Computed values

| Compound | Space group | System | Method | Remark | Result |
|---|---|---|---|---|---|
| TiPtAu intermetallic | No. 107 | neutral titanium on the gold site (TiAu), vs. pure elements, 27 atoms/cell | LAK | doubtful: it includes the strain energy of another functional's geometry | E_form 0.94 eV |
| γ-PdCl2 | - | two-dimensional structure, N = 2 layers | r2SCAN+rVV10 | - | electron effective mass m* 0.75 mₑ |
| MoPt5 intermetallic | No. 189 | - | PBEsol+DMFT | - | highest long-lived on-site d-electron moment in the paramagnetic (PM) phase 0.189 μ_B; largest unscreened (instantaneous) d-shell local moment 1.804 μ_B; quasiparticle mass enhancement factor m*/mb 1.038 |
| Ni8Ga2Sb | C2/m | - | r²SCAN | - | unit-cell edge length a 12.85 Å; unit-cell parameter b 3.680 Å; c-axis lattice parameter 5.694 Å; volumetric mass density 9.389 g/cm3; mean distance to the closest neighbouring atom 2.442 Å; angle between the a and c axes of the conventional cell 106.3 ° |
| rutile VO2 | No. 136 | - | OFR2 | - | DOS within ~0.4 eV of EF 0.491 states/eV per atom; spin polarization P close to the Fermi level 95.56 %; largest on-site spin moment 1.068 μ_B |
| BiSO | No. 139 | neutral bismuth vacancy (VBi), vs. pure elements, 30 atoms/cell | LDA | doubtful: it includes the strain energy of another functional's geometry | E_form 4.17 eV |
| Ca4MgTeS4 | No. 71 | - | SevenNet-0 (machine-learned potential) | - | Voigt–Reuss–Hill shear modulus 24.23 GPa; E_Hill 62.76 GPa; highest Γ-point phonon frequency of the simulation cell 275.5 cm⁻¹; Poisson's ratio from the Hill-averaged bulk and shear moduli 0.295; vL (polycrystal) 5.229 km s⁻¹; polycrystalline transverse sound velocity 2.818 km s⁻¹ |
| Ta5Pt intermetallic | No. 12 | - | EAM (force field) | without LO-TO splitting | highest phonon wavenumber at q = 0 (without LO–TO splitting) 163 cm⁻¹ |
| alpha-Ta2C | No. 164 | tantalum-site tin (SnTa), 1 in every 18 substituted | r²SCAN | - | ΔE_sub 3.60 eV |
| TlZnCl3 (thallium zinc chloride) | No. 12 | (001) slab, 14.6 Å thick film | HSE12 | doubtful: the cell may not be fully relaxed | calculated lowest direct band-gap energy E_dir 5.620 eV |
| CsTlO2 (cesium thallium oxide) | No. 166 | (11-20) slab, 3.5 Å thick film | WC | - | calculated lowest direct band-gap energy E_dir 1.843 eV |
| Pt2Cu intermetallic | No. 156 | neutral platinum vacancy (VPt) (site 1 of 4), 36-atom supercell | LDA | - | DOS within ~0.4 eV of EF 0.838 states/eV per atom |